Crystal, System, Functional, Remark, ¹⁷O C_Q [MHz]
"gallium zinc oxide (amorphous, 1 Ga per 5 Zn)", "O atom (bonded to 4 Zn at 1.91 to 2.05 Å) (the lower in coupling of 2 such), quenched sample no. 6, free of defects", r2SCAN with semicore states, such values missed their lab check; a learned potential made the glass, 1.76
"indium gallium oxide (amorphous, 1 In per 5 Ga)", "O atom (bonded to 3 Ga at 1.84 to 1.97 Å), quenched sample no. 3, free of defects", r2SCAN with semicore states, such values missed their lab check; a learned potential made the glass, 5.28